- gas-phase reaction cyclo[CH2CH2CH2CH2CH2CH2] → cyclo[CH2CH2CH2CH2CHCH] + H2: CCSD(T)//ωB97M-V (remark: the same calculation in ωB97M-V missed its lab check on main-group barriers) activation enthalpy at 298 K (one step) 494.8 kJ/mol
- gas-phase reaction SnCl3(NEtMe) → SnHCl3 + MeN=CHMe: ωB97M(2)//PBE0-D3(BJ) (remark: not checked against measurements) activation enthalpy at 298 K (one step) 224.5 kJ/mol